DFT results

ordered In0.25Ga0.5Al0.25P [Cm], applied [010]–[001] shear of +3% by PET-MAD-S 1.6+D3(BJ) (machine-learned potential) → energy relative to the unstrained cell 2.634 meV/atom, shear stress 1.310 GPa
potassium tantalate (KTaO3) [Pm-3m], (111) biaxial strain, ε = +0.8% by DFT-PBE → energy relative to the unstrained cell 1.831 meV/atom, mean in-plane stress, positive in tension 2.837 GPa